First-principles data

clean Mo(110) surface, reaction Mo(cht)(CO)3 → Mo(cht)(CO)3* (between the inhibitors; Mo(cht)(CO)3 = tricarbonyl(cycloheptatriene)molybdenum) at a full inhibitor layer of ethanol (bound by EtOH → C2H5O* + ½ H2; 5.9 per nm²), lateral cell area 1.54 nm², under 10 Pa of gas; transition-state theory on rev-vdW-DF2//r2SCAN+rVV10 (remark: not checked against measurements; from a constrained structure, not a true saddle; the inhibitors move aside, over an unknown barrier; the top may be a constrained point on the way into the layer; with estimated vibrations); log10 of the net rate per site in s⁻¹ at 150 °C, ignoring competing reactions -22.1; log10 of the net rate per site in s⁻¹ at 250 °C, ignoring competing reactions -18.6; log10 of the net rate per site in s⁻¹ at 350 °C, ignoring competing reactions -16.3
amorphous HfO2 surface bearing 6.7 OH groups per nm², reaction O-H* + Hf(MeCp)2Me(OMe) → O-Hf(MeCp)2Me* + MeOH (Hf(MeCp)2Me(OMe) = methoxo(methyl)bis(methylcyclopentadienyl)hafnium) at a full inhibitor layer of acetylacetone (enol) (bound by Hacac + OH* → C5H7O2* + H2O; 3.3 per nm²), less one molecule per cell,, lateral cell area 1.19 nm², under 10 Pa of gas; transition-state theory on HSE06-D3(BJ)//r2SCAN+rVV10 (remark: not checked against measurements; a spectator ligand has slipped on or left its metal; a surface atom is drawn up, over an unknown barrier; one patch of a glass that a learned potential made; with estimated vibrations); log10 of the net rate per site in s⁻¹ at 150 °C, ignoring competing reactions -21.5; log10 of the net rate per site in s⁻¹ at 250 °C, ignoring competing reactions -18.2; log10 of the net rate per site in s⁻¹ at 350 °C, ignoring competing reactions -15.9
clean Cu(111) surface, reaction Zr(NMe2)4 → C8H23N4Zr* + H* (by C-H scission; Zr(NMe2)4 = tetrakis(dimethylamido)zirconium) at a full inhibitor layer of acetic acid (bound by AcOH → C2H3O2* + ½ H2; 6.7 per nm²), lateral cell area 1.48 nm², under 10 Pa of gas; transition-state theory on rev-vdW-DF2//r2SCAN+rVV10 (remark: not checked against measurements; an unconfirmed saddle; assumes that the H is carried off; the inhibitors move aside, over an unknown barrier; with estimated vibrations); log10 of the net rate per site in s⁻¹ at 150 °C, ignoring competing reactions -13.6; log10 of the net rate per site in s⁻¹ at 250 °C, ignoring competing reactions -11.9; log10 of the net rate per site in s⁻¹ at 350 °C, ignoring competing reactions -10.6
4H-SiC(0001) surface with each outermost Si atom capped by a single H, reaction Si-H* + BuSH → Si-SBu* + H2 (BuSH = butanethiol), lateral cell area 0.98 nm², under 10 Pa of gas; transition-state theory on HSE06-D3(BJ)//r2SCAN+rVV10 (remark: r2SCAN+rVV10 missed its lab check on sticking probabilities; on the hexagonally stacked one of this polytype's two terraces); log10 of the net rate per site in s⁻¹ at 150 °C, ignoring competing reactions -20.4; log10 of the net rate per site in s⁻¹ at 250 °C, ignoring competing reactions -16.6; log10 of the net rate per site in s⁻¹ at 350 °C, ignoring competing reactions -14.0; log10 of the net rate per site in s⁻¹ at 450 °C, ignoring competing reactions -12.1
hydroxylated monoclinic ZrO2(-111) with 4.5 bridging OH nm⁻², reaction [C4H8O]H* + HfCl4 → [C4H8O]HfCl3* + HCl at a full inhibitor layer of butanal (bound by butanal + H* → C4H9O*; 3.0 per nm²), lateral cell area 1.33 nm², under 10 Pa of gas; transition-state theory on optB88-vdW//r2SCAN+rVV10 (remark: not checked against measurements; an unconfirmed saddle; the separated products may be too high; with estimated vibrations); log10 of the net rate per site in s⁻¹ at 150 °C, ignoring competing reactions 4.2; log10 of the net rate per site in s⁻¹ at 250 °C, ignoring competing reactions 4.1; log10 of the net rate per site in s⁻¹ at 350 °C, ignoring competing reactions 4.1
amorphous Al2O3 with 7.2 OH per nm², reaction O-H* + Si2H6 → O-SiH2(SiH3)* + H2, 1.11 nm² cell, gas at 10 Pa; transition-state theory on HSE06-D3(BJ)//r2SCAN+rVV10 (remark: r2SCAN+rVV10 missed its lab check on sticking probabilities; includes a surface proton's move; one patch of a glass that a learned potential made; the slab has a lower form; with estimated vibrations); log10 of the net rate per site in s⁻¹ at 150 °C, ignoring competing reactions -4.8; log10 of the net rate per site in s⁻¹ at 250 °C, ignoring competing reactions -4.0; log10 of the net rate per site in s⁻¹ at 350 °C, ignoring competing reactions -3.5; log10 of the net rate per site in s⁻¹ at 450 °C, ignoring competing reactions -3.1
Si(100) (2×1) reconstructed surface with every dimer atom capped by one H, reaction Si-H* + Hacac → Si-acac* + H2 (Hacac = acetylacetone (enol)), lateral cell area 1.18 nm², under 10 Pa of gas; transition-state theory on r2SCAN+rVV10 (remark: this method missed its lab check on sticking probabilities; a higher saddle may lie on the way); log10 of the net rate per site in s⁻¹ at 150 °C, ignoring competing reactions -11.0; log10 of the net rate per site in s⁻¹ at 250 °C, ignoring competing reactions -9.0; log10 of the net rate per site in s⁻¹ at 350 °C, ignoring competing reactions -7.6; log10 of the net rate per site in s⁻¹ at 450 °C, ignoring competing reactions -6.6
clean W(110) surface, reaction Mo(cht)(CO)3 → C10H7MoO3* + H* (by C-H scission; Mo(cht)(CO)3 = tricarbonyl(cycloheptatriene)molybdenum) at a full inhibitor layer of 3-hexyne (bound by hexyne → C6H9* + ½ H2; 3.4 per nm²), less one molecule per cell,, lateral cell area 1.48 nm², under 10 Pa of gas; transition-state theory on optB88-vdW//r2SCAN+rVV10 (remark: not checked against measurements; from a constrained structure, not a true saddle; no path to this product was searched; other bonds change too; the top may be a constrained point on the way into the layer; with estimated vibrations); log10 of the net rate per site in s⁻¹ at 150 °C, ignoring competing reactions -11.5; log10 of the net rate per site in s⁻¹ at 250 °C, ignoring competing reactions -10.3; log10 of the net rate per site in s⁻¹ at 350 °C, ignoring competing reactions -9.4
amorphous SiO2 surface bearing 4.1 OH groups per nm², reaction O-[C5H15N2Si]* + Ru(EtCp)2 → O-Ru(EtCp)* + [C5H15N2Si]EtCp (Ru(EtCp)2 = bis(ethylcyclopentadienyl)ruthenium) at a full inhibitor layer of tris(dimethylamino)(methyl)silane (bound by SiMe(NMe2)3 + H* → SiC5H15N2* + C2H7N; 1.4 per nm²), less one molecule per cell,, lateral cell area 1.45 nm², under 10 Pa of gas; transition-state theory on ωB97M-V//r2SCAN+rVV10 (remark: not checked against measurements; from a constrained structure, not a true saddle; one patch of a glass that a learned potential made; the final products' energy is unknown; the slab has a lower form; with estimated vibrations); log10 of the net rate per site in s⁻¹ at 150 °C, ignoring competing reactions -52.0; log10 of the net rate per site in s⁻¹ at 250 °C, ignoring competing reactions -42.3; log10 of the net rate per site in s⁻¹ at 350 °C, ignoring competing reactions -35.8
clean Ru(0001) surface, reaction Ru(dmbd)(CO)3 → C9H9O3Ru* + H* (by C-H scission; Ru(dmbd)(CO)3 = tricarbonyl(2,3-dimethylbutadiene)ruthenium) at a full inhibitor layer of butylphosphonic acid (bound by BuPO3H2 → PC4H10O3* + ½ H2; 5.7 per nm²), less one molecule per cell,, lateral cell area 1.57 nm², under 10 Pa of gas; transition-state theory on rev-vdW-DF2//r2SCAN+rVV10 (remark: not checked against measurements; from a constrained structure, not a true saddle; the final products' energy is unknown; the reference layer relaxed to a lower form; with estimated vibrations); log10 of the net rate per site in s⁻¹ at 150 °C, ignoring competing reactions -46.6; log10 of the net rate per site in s⁻¹ at 250 °C, ignoring competing reactions -38.2; log10 of the net rate per site in s⁻¹ at 350 °C, ignoring competing reactions -32.5
amorphous Si3N4 with 4.3 NH2 and 4.3 NH per 100 Å² of surface, reaction NH2* + benzotriazole → C6H4N3* + NH3, lateral cell area 1.16 nm², under 10 Pa of gas; transition-state theory on optB88-vdW//r2SCAN+rVV10 (remark: r2SCAN+rVV10 missed its lab check on sticking probabilities; its edge-sharing tetrahedra may be unusually reactive; one patch of a glass that a learned potential made; the saddle may be that of another motion; the slab has a lower form); log10 of the net rate per site in s⁻¹ at 150 °C, ignoring competing reactions -1.1; log10 of the net rate per site in s⁻¹ at 250 °C, ignoring competing reactions -0.6; log10 of the net rate per site in s⁻¹ at 350 °C, ignoring competing reactions -0.5; log10 of the net rate per site in s⁻¹ at 450 °C, ignoring competing reactions -0.5
O-MoO2Cl*-bearing amorphous Ta2O5 surface with 4.7 OH per nm², made by O-H* + MoO2Cl2 → O-MoO2Cl* + HCl, reaction MoO2Cl* + H2 → MoHOCl(OH)*, lateral cell area 1.27 nm², under 10 Pa of gas; transition-state theory on rev-vdW-DF2//r2SCAN+rVV10 (remark: not checked against measurements; one patch of a glass that a learned potential made; the adsorbed and transition states count from slightly different forms of the surface; the precursor's own reaction is doubtful; the product can fall back, so it assumes a further step that takes 1 s; the reference surface relaxed to a lower form; the slab has a lower form; with estimated vibrations); log10 of the net rate per site in s⁻¹ at 150 °C, ignoring competing reactions -16.6; log10 of the net rate per site in s⁻¹ at 250 °C, ignoring competing reactions -15.6; log10 of the net rate per site in s⁻¹ at 350 °C, ignoring competing reactions -14.9; log10 of the net rate per site in s⁻¹ at 450 °C, ignoring competing reactions -14.5